Computed values

| compound | space group | method | calculated minimum direct band gap [eV] |
|---|---|---|---|
| Cs3Ag2F9 | P-3m1, no. 164 | HSE06 | 2.90 |
| KSrZn2F8 | I-4 | HSE06 | 0.19 |